r²SCAN gives the (010) surface of RhGeTe (Pbca) (9.6 Å film) a calculated energy band gap of 0.0 eV.